Task: estimate the hybrid DFT (HSE06) result for a (112̄0)-oriented Mg2 S4 Te1 Zn3 surface [R3m, rhombohedral] (film thickness 5.9 Å).
Answer: surface energy 0.36 J/m²

Q: What does hybrid DFT (HSE06) give for a (112̄0)-oriented Cu1 Ir1 Sr1 Zn1 surface [R3m, rhombohedral] (film thickness 10.7 Å) (remark: doubtful: it includes the strain energy of another functional's geometry)?
A: The surface energy is 1.02 J/m².